According to LAK on r2SCAN geometries, an In atom (bonded to 5 O; 2.36 Å from the defect) at an O vacancy holding one H (charge +1; as H on metal; the missing O was bonded to 2 In and 1 Ga; nearest metals Ga at 1.8 Å, In at 2.3 Å, In at 2.4 Å, Ga at 3.3 Å and Zn at 3.4 Å) in amorphous InGaZnO4 of low density (4.75 g/cm³) (remark: such values missed their lab check, which had only other elements; a learned potential made the glass) has a ¹¹⁵In C_Q of -209 MHz.